First-principles data

sapphire (Al2O3), interstitial Al, charge -2, spin 1/2, about C3 symmetry, nucleus: Al with 3 O at 1.81 Å and 1 Al at 2.25 Å, 4.67 Å from the atom with the most spin; DD-PBE0 on HSE06 geometries (remark: the state is in doubt); ²⁷Al nuclear quadrupole coupling constant (NQCC) -11.0 MHz; net unpaired spin inside the atomic Voronoi polyhedron 0.005 electrons
wurtzite AlN [P63mc, hexagonal], As replacing Al, charge -1, spin 1/2, about Cs symmetry, nucleus: Al with 4 N at 1.82 to 1.91 Å, 3.43 Å from the atom with the most spin; PBEsol on HSE06 geometries (remark: this charge is never the stable one); ²⁷Al nuclear quadrupole coupling constant (NQCC) -4.30 MHz; net unpaired spin inside the atomic Voronoi polyhedron 0.010 electrons